harmonic transition-state theory on rev-vdW-DF2 run on reaction CH3NCH2* + O* → CH3NCH* + OH* on the Mo(321) surface (remark: this method missed its lab check on barriers) finished: log10 of the site-normalized forward rate constant in s⁻¹ at unit coverages, 200 °C = -0.3, log10 of the site-normalized forward rate constant in s⁻¹ at unit coverages, 300 °C = 2.0, log10 of the site-normalized forward rate constant in s⁻¹ at unit coverages, 400 °C = 3.6, log10 kb (s⁻¹ per site, unit coverages) at 300 °C = 4.2
CCSD(T)//ωB97X-D3(BJ) run on dissociative electron attachment to gas-phase CuCl(OH) yielding Cl⁻ and Cu(OH) (remark: not checked against measurements) finished: thermodynamic energy threshold E_thr at 0 K = -0.55 eV